First-principles data

formula	symmetry	system	method	remark	surface energy [J/m2]
AlNi₂Pt₃ (010)	#65	17.4 Å slab	r2SCAN	doubtful	2.06
BaSi₂ (010)	#12	10.4 Å slab	HSE06	doubtful: it includes the strain energy of another functional's geometry	0.65
RbLi2BiCl6	R-3	(11-20) surface, 6.6 Å film	HISS	doubtful: it includes the strain energy of another functional's geometry	0.13
Cu₂YSi₂ (100)	#139	5.9 Å slab	r2SCAN	-	1.78
Au₃Pt (112̄0)	#166	5.7 Å slab	PBEsol	-	1.53
Y5ScN6	C2/m	(010) surface, 15.3 Å film	r2SCAN	-	2.32
CoGe (001)	#62	6.0 Å slab	r2SCAN	-	1.96
Cu₄MgCa₂ (101)	#140	15.0 Å slab	WC	doubtful: it includes the strain energy of another functional's geometry	1.13
Cs2Po5	C2/m	(001) surface, 5.3 Å film	vdW-DF-C09	doubtful: it includes the strain energy of another functional's geometry	0.32
Sn₂Pt (010)	#14	6.6 Å slab	HSE06	doubtful: it includes the strain energy of another functional's geometry	0.83
cotunnite-type MnF2	Pnma	(001) surface, 6.9 Å film	MACE-MPA-0 (machine-learned potential)	not the ground state; doubtful: the cells may differ in a second way, such as a distortion that only some of them made, so their differences needn't come from the stated change	-0.11
CdS (112̄0)	#160	8.2 Å slab	LDA	doubtful: it includes the strain energy of another functional's geometry	0.48